{"formula": "V3O5F", "sg": "#2", "xc": "r2SCAN+U", "magnetisation [T]": 0.51}
{"formula": "Ba3CrPu2O9", "sg": "P3m1", "xc": "r2SCAN+U", "magnetisation [T]": 0.20}